{"formula": "hexagonal Al3ZnLa3Si2", "sg": "P-62m", "xc": "TPSS", "electronic DOS in a window of about ±0.2 eV centered on the Fermi energy [states/eV per atom]": 0.380}
{"formula": "tetragonal SnAgNiPd", "sg": "I-4m2", "case": "lattice parameters set to PdNiCuSn values", "xc": "revTPSS", "electronic DOS in a window of about ±0.2 eV centered on the Fermi energy [states/eV per atom]": 0.433, "avg. Fermi velocity vF [10⁵ m/s]": 6.731, "largest single-site spin moment (m_max) [μ_B]": 0.000}
{"formula": "orthorhombic Ga2AgGe5", "sg": "Fmmm", "xc": "HSE06", "remark": "doubtful: it relaxed to a cell whose proportions differ from the given one's by over 8%", "electronic DOS in a window of about ±0.2 eV centered on the Fermi energy [states/eV per atom]": 0.317}
{"formula": "orthorhombic W3Mo", "sg": "Immm", "xc": "HSEsol", "electronic DOS in a window of about ±0.2 eV centered on the Fermi energy [states/eV per atom]": 0.348, "avg. Fermi velocity vF [10⁵ m/s]": 8.741}